Calculated properties

With CCSD(T)//PBE0-D3(BJ), we obtain for the gas-phase reaction GaH2(OiPr) → GaH(OiPr) + H (remark: not checked against measurements) a bond dissociation enthalpy at 298 K of 339.1 kJ/mol.

Calculations on the etch step (*O)2SiF2 + HF(g) + HF(g) → (*O)SiF3 + *OH + HF(g) (HF breaking the Si-O back bond, with a second HF as the proton's relay) on amorphous SiO2 with an OH coverage of 4.1 nm⁻² (starting geometry around one Si atom: Si-F bonds of 1.58 and 1.58 Å, Si-O bonds of 1.59 and 1.61 Å, in a cell of 1.45 nm²) with HSE06-D3(BJ)//r2SCAN+rVV10 (remark: not checked against measurements; one patch of a glass that a learned potential made; one site of one small amorphous model; the reference surface relaxed to a lower form; the surface is metastable, as it has a lower form) yield a co-adsorption energy of both molecules before reaction (negative if bound) of -1.05 eV, a reaction energy (from the separated reactants to the separated products) of -0.24 eV, a reaction energy (from the separated reactants to the separated products, at the best site found) of -0.49 eV and a reaction energy (from the separated reactants to the adsorbed products, before desorption) of -0.91 eV.

With r2SCAN+rVV10, we obtain for the reaction N-H* + MoCl5 → N-MoCl4* + HCl at a full inhibitor layer of benzenethiol (bound by PhSH + NH2* → C6H5S* + NH3; 3.4 per nm²) on a-Si3N4 with 4.3 NH2/nm² and 4.3 NH/nm² (supercell area of 1.16 nm²) (remark: one patch of a glass that a learned potential made; the slab has a lower form) a Bader charge of the reacting N atom at the transition state of -1.63 e, a Bader charge of the reacting H atom at the transition state of 0.41 e, a Bader charge of the reacting Mo atom at the transition state of 2.04 e and a Bader charge of the reacting Cl atom at the transition state of -0.54 e.

With PBE0-D3(BJ)//ωB97X-D3(BJ), we obtain for the reactant complex of the gas-phase reaction Al(CH3CH(CH3)O)(CH3)2 + Si(OOH)(OSiH3)3 → Al(OOSi(OSiH3)3)(CH3CH(CH3)O)(CH3) + CH4 (singlet; second reactant: a molecular model of a hydroperoxide; surface modeled: silica) (remark: not checked against measurements) an enthalpy at 298 K relative to the separated reactants of -97.9 kJ/mol.

With transition-state theory on optB88-vdW//r2SCAN+rVV10, we obtain for (cyclopentadienyl)tris(dimethylamido)hafnium adsorbed on a full inhibitor layer of butanethiol (bound by BuSH → C4H9S* + ½ H2; 6.1 per nm²), less one molecule per cell, on clean (111) surface of copper (supercell area of 1.48 nm²) (remark: not checked against measurements; with estimated vibrations) a Arrhenius activation energy of molecular desorption (250 °C) of 0.89 eV, a log10 of the rate constant of molecular desorption in s⁻¹ (150 °C) of 8.4, a log10 of the rate constant of molecular desorption in s⁻¹ (250 °C) of 10.5 and a log10 of the rate constant of molecular desorption in s⁻¹ (350 °C) of 11.9.

With PBE0-D3(BJ)//ωB97X-D3(BJ), we obtain for the gas-phase dissociative ionization e⁻ + NEt3 → CH3CH2N(CH2)CH2CH3⁺ + CH3 + 2 e⁻ (parent molecule: triethylamine) a thermochemical threshold energy at 0 K of 8.59 eV.

With r2SCAN, we obtain for the C_{B}–H_{i} pair in c-BN (charge +1, C3v symmetry, atom: the defect's C, with 1 H and 3 N as neighbours) an on-site force constant (stiffest axis, with all other atoms held) of 44.0 eV/Å², an on-site force constant (middle axis, with all other atoms held) of 43.9 eV/Å² and an on-site force constant (softest axis, with all other atoms held) of 26.3 eV/Å².

Calculations on the reaction RuO4 → RuO3* + O* at a full inhibitor layer of 1,2,4-triazole (bound by triazole → C2H3N3*; 3.8 per nm²) on clean (0001) surface of ruthenium (1.57 nm² supercell, gas pressure 10 Pa) with transition-state theory on rev-vdW-DF2//r2SCAN+rVV10 (remark: not checked against measurements; its electronic state is in doubt; no saddle was found; the product can fall back, so it assumes a further step that takes 1 s; the products lie above the transition state; with estimated vibrations) yield a log10 of the net rate per site in s⁻¹, ignoring competing reactions (150 °C) of -4.2, a log10 of the net rate per site in s⁻¹, ignoring competing reactions (250 °C) of -3.4 and a log10 of the net rate per site in s⁻¹, ignoring competing reactions (350 °C) of -2.9.

With harmonic transition-state theory on optB88-vdW//rev-vdW-DF2, we obtain for loss of one H atom from adsorbed CH3CH(CH3)NCCH3 to the surface, forming CH3C(CH3)NCCH3* and H*, on Al-terminated CuAl2(001) (θ phase) (remark: the same calculation in rev-vdW-DF2 missed its lab check on barriers) a log10 of the forward rate constant in s⁻¹ (200 °C) of 5.3, a log10 of the forward rate constant in s⁻¹ (300 °C) of 6.5, a log10 of the forward rate constant in s⁻¹ (400 °C) of 7.5 and a log10 of the backward rate constant in s⁻¹ (300 °C, per site at unit coverages) of 8.5.

With r2SCAN ΔSCF, we obtain for an O atom (bonded to 3 Al at 1.76 to 1.87 Å; 2.7 Å from the defect's centre; 3.7 Å into the amorphous Al2O3 from the electrode's outer plane) at an O vacancy (1.2 Å outside the electrode's outer plane) in a stack of amorphous Al2O3 capacitor with Mo(110) electrodes and 6.2 excess O atoms per nm² (remark: atoms' shifts narrowly missed their lab check; one small model of the interface; the stack has a lower, rebuilt form; the oxide's binding energies are probably too high) a core-level O 1s binding energy (from the Fermi level, calibrated to one measured line) of 531.63 eV.

With HSE06 ΔSCF, we obtain for the mean line of the regular Si atoms inside the amorphous SiO2 on the channel's upper face in a stack of Si(001)-supported HfO2/SiO2 containing La dopants (remark: one small model of the interface; includes this model's interface dipole) a core-level Si 2p binding energy (from the valence band maximum of Si, calibrated to one measured line) of 102.93 eV.

Calculations on β-Ga2O3:I (C2/m) with [I] = 1.6×10²¹ cm⁻³ (2.78% of the O sites) (periodic array of neutral dopants, site beside 3 Ga (1 of them tetrahedral), at the undoped r2SCAN lattice, no spin-orbit coupling) with LAK on r2SCAN geometries (remark: not checked against measurements; forms that distort the whole host were lower) yield a band velocity relative to the undoped band's (corrected for the array's band folding, at the Fermi surface) of 1, a spectral weight kept by the unfolded band (at the Fermi surface) of 88 %, a share of the band on I (at the Fermi surface) of 1.8 % and a share of the band on the replaced atom before doping (at the Fermi surface) of 1.4 %.

Calculations on a surface O atom (bonded to 2 Hf, and to Zn of the adsorbate; 0.7 Å below the adsorbate-free surface's top heavy atom) beside the adsorbed product of the step O-H* + ZnEt2 → O-ZnEt* + C2H6 on hydroxylated monoclinic HfO2(-111), with 2.3 terminal OH and 2.3 bridging OH per nm² (coverage 0.76 per nm²) with HSE06 ΔSCF on r2SCAN+rVV10 geometries (remark: its lab check passed, but had no case like this; the product may have lower forms) yield a core-level O 1s binding energy (from the vacuum level of the adsorbate-free surface, calibrated to one measured line) of 535.12 eV and a core-level O 1s binding-energy shift (relative to the substrate's own line) of -0.07 eV.

Calculations on the gas-phase reaction Al(CH3CH(CH3)O)(CH3)2 + SiF(OH)(OSiH3)2 → Al(OSiF(OSiH3)2)(CH3)2 + CH3CH(CH3)OH (second reactant: a molecular model of a silanol beside a fluoride; surface modeled: silica) with collision theory for hard spheres 5 Å across (remark: not checked against measurements; no saddle was found, and the real rate may be far lower; the pair has a much lower bound form, so the molecule may stay on the site instead; one step's saddle wasn't found in DFT) yield a log10 of an upper bound on the rate constant in cm³ molecule⁻¹ s⁻¹ (100 °C, high-pressure limit) of -9.6, a log10 of an upper bound on the rate constant in cm³ molecule⁻¹ s⁻¹ (200 °C, high-pressure limit) of -9.5, a log10 of an upper bound on the rate constant in cm³ molecule⁻¹ s⁻¹ (300 °C, high-pressure limit) of -9.5 and a log10 of an upper bound on the rate constant in cm³ molecule⁻¹ s⁻¹ (400 °C, high-pressure limit) of -9.5.

With PBEsol, we obtain for polar orthorhombic (Pca21) HfO2 with Al on 12.5% of the cation sites and Nb on 12.5% of the cation sites (stress-free, one quasi-random Hf24Al4Nb4O64 cell, single domain, axis 1 the long one and 3 along the polarization as counted from fluorite) (remark: not checked against measurements) an elastic constant C44 of 72 GPa, an elastic constant C55 of 45 GPa and an elastic constant C66 of 93 GPa.

Calculations on imidazole adsorbed on Si(100)-(2×1), with one H on each dimer atom (molecular adsorption, coverage 0.85 nm⁻²) with r2SCAN+rVV10 (remark: not checked against measurements) yield an adsorption energy (negative if bound) of -0.30 eV.